Computed values

According to VASP (rev-vdW-DF2), LAU-type SiO2 (225 K, 2 bar) (10% Kr, balance Ar, regeneration at 0.02 bar) has a working capacity of 0.284 mmol/g.